First-principles data

Formula  Case  Functional  Remark  Energy change on desorption of the etch product [eV]
fivefold-coordinated site on the α-AlF3 (01-12) surface  reaction Al(CF3COO)* + 2 F* → Al vacancy + AlF2(CF3COO)(g) at a top Al atom (originally bonded to 5 F), A = 1.92 nm² per surface cell  RPBE//r²SCAN+rVV10  not checked against measurements  3.53
HfF4(100) with one added HfF4 unit  reaction Hf(OCH3)3* + F* → HfF(OCH3)3(g) at the added Hf atom (originally bonded to 6 F), 1.52 nm² cell  RPBE//r²SCAN+rVV10  not checked against measurements  -0.04
fluorinated m-ZrO2(-111), F areal density 18.0 × 10¹⁴ cm⁻²  reaction Zr(CH3CN)2* + 4 F* → Zr vacancy + ZrF4(CH3CN)2(g) at a top Zr atom (originally bonded to 6 F; already out on the surface, 6.4 Å from its lattice site), on a reconstructed surface, cell area 1.33 nm²  HSE06-D3(BJ)//r²SCAN+rVV10  not checked against measurements; a state may be metastable; includes a rearrangement of the surface; the surface has many rebuilt forms, and lower ones may exist; the surface is metastable, as it has a lower form  4.03